With DFT (r2SCAN), we obtain for BeSiN2 (Pca21) an electronic contribution to the dielectric constant from r2SCAN of 4.29.
With DFT (r2SCAN), we obtain for Ca2Rb3F7 (I4/mmm) an electronic contribution to the dielectric constant from r2SCAN of 2.06.
Calculations on K2ZnH4 (Pnma) with DFT (r2SCAN) yield an electronic contribution to the dielectric constant from r2SCAN of 2.89.
With DFT (r2SCAN), we obtain for ordered Mg0.5Zn0.5O (Pmc21) an electronic contribution to the dielectric constant from r2SCAN of 3.38.
Calculations on ordered CuAlTe0.25S1.75 (Pm) with DFT (r2SCAN) yield an electronic contribution to the dielectric constant from r2SCAN of 6.34.
Calculations on cubic double perovskite WMgBa2O6 with DFT (r2SCAN) yield an electronic contribution to the dielectric constant from r2SCAN of 4.22.
Calculations on LaCdAsSe (Pmmn) with DFT (r2SCAN) yield an electronic contribution to the dielectric constant from r2SCAN of 10.17.
Calculations on LiAsTeO6 (P-31c) with DFT (r2SCAN) yield an electronic contribution to the dielectric constant from r2SCAN of 3.41.
With DFT (r2SCAN), we obtain for YCuTh2O5Se (P4/nmm) an electronic contribution to the dielectric constant from r2SCAN of 5.59.
With DFT (r2SCAN), we obtain for KWO3F (P21/m) an electronic contribution to the dielectric constant from r2SCAN of 2.83.
With DFT (r2SCAN), we obtain for SF8 (P-1) an electronic contribution to the dielectric constant from r2SCAN of 1.79.
With DFT (r2SCAN), we obtain for TiCdAl2As4 (I-4) an electronic contribution to the dielectric constant from r2SCAN of 11.27.
Calculations on WLi9N5 (I-4) with DFT (r2SCAN) yield an electronic contribution to the dielectric constant from r2SCAN of 4.58.
Calculations on ordered Ag2Hg0.5Cd0.5GeS4 (P-4) with DFT (r2SCAN) yield an electronic contribution to the dielectric constant from r2SCAN of 7.00.
With DFT (r2SCAN), we obtain for Ca3Ba2Si2N6 (C2/m) an electronic contribution to the dielectric constant from r2SCAN of 5.21.
With DFT (r2SCAN), we obtain for CeLi2Cl6 (P42/mnm) an electronic contribution to the dielectric constant from r2SCAN of 3.52.
Calculations on ordered Cs2Li2CuGaSe2.5S1.5 (P2) with DFT (r2SCAN) yield an electronic contribution to the dielectric constant from r2SCAN of 4.53.
Calculations on GaZn2SbN4 (Pna21) with DFT (r2SCAN) yield an electronic contribution to the dielectric constant from r2SCAN of 6.41.
Calculations on GaCsTe2 (C2/c) with DFT (r2SCAN) yield an electronic contribution to the dielectric constant from r2SCAN of 4.86.
Calculations on ordered Sr1.25Ca0.75Nb2SiO7 (P1) with DFT (r2SCAN) yield an electronic contribution to the dielectric constant from r2SCAN of 5.60.
With DFT (r2SCAN), we obtain for AgLi5O4 (Fddd) an electronic contribution to the dielectric constant from r2SCAN of 4.03.
With DFT (r2SCAN), we obtain for BaHSi2B2O8F (Cm) an electronic contribution to the dielectric constant from r2SCAN of 2.75.
With DFT (r2SCAN), we obtain for CdTi4(AsO4)6 (P-1) an electronic contribution to the dielectric constant from r2SCAN of 3.88.
Calculations on AlBe3CuO5 (R3m) with DFT (r2SCAN) yield an electronic contribution to the dielectric constant from r2SCAN of 4.19.